Simulation summary

When Ti4ZnAlN2 (space group P-6m2) is calculated with r²SCAN, the volume is 13.0 Å³/atom.

We ran r²SCAN on Co2TaAl (space group Fm-3m) and found that its mean Bader effective charge QB of Co is -1.38 e, its mean Bader effective charge QB of Ta is 1.06 e and its mean Bader effective charge QB of Al is 1.70 e.

When Rb2CrO3 (space group C2/c) is calculated with r2SCAN+U, the mean Bader effective charge QB of Rb is 0.84 e, the mean Bader effective charge QB of Cr is 1.96 e and the mean Bader effective charge QB of O is -1.21 e.

We ran r²SCAN on Y6Ru5Cu (space group Immm) and found that its resistivity–mean free path product along the worst axis is 13.4 ×10⁻¹⁶ Ω m².